Calculated properties

Crystal	Symmetry	Method	Number of electrons in occupied 3d states per V atom	Barycentre of the filled part of the V 3d band referenced to the valence band edge E_v [eV]	Number of electrons in occupied 4d states per Rh atom	Barycentre of the filled part of the Rh 4d band referenced to the valence band edge E_v [eV]	Number of electrons in occupied 5d states per Ir atom	Barycentre of the filled part of the Ir 5d band referenced to the valence band edge E_v [eV]
Ge₂IrRhV₂	Pm, no. 6	DFT (r2SCAN)	3.8	-1.61	8.3	-3.22	7.9	-3.41